When an F atom (bonded to B) of intact adsorbed BF3 on clean ($\bar{1}$11)-oriented monoclinic ZrO$_2$ surface (surface coverage 0.75 nm⁻²) is calculated with r²SCAN+rVV10, the r(F-B) is 1.34 angstrom and the perpendicular height above the outermost heavy atom of the adsorbate-free substrate is 2.3 angstrom.
When the O PKA in InGaZnO$_4$ (IGZO) (layered structure with Ga/Zn ordering, lattice parameters b < a < c, bonded to 2 Ga and 2 Zn, 182-atom cell, 0 K, knock-on direction [-0.03 -1 -0.16], 44° away from the nearest bond direction, path passing 0.7 Å from the Ga atom 3.9 Å ahead, one trajectory after a 17.2 eV recoil) is calculated with r²SCAN molecular dynamics (remark: may be off, as a trajectory didn't conserve energy well), the recoil atom displacement after 3.12 fs is 0.44 angstrom, the recoil atom displacement after 3.91 fs is 0.55 angstrom, the recoil atom displacement after 5.5 fs is 0.76 angstrom, the recoil atom displacement after 8.9 fs is 1.15 angstrom, the recoil atom displacement after 12.78 fs is 1.54 angstrom and the recoil atom displacement after 19.33 fs is 2.09 angstrom.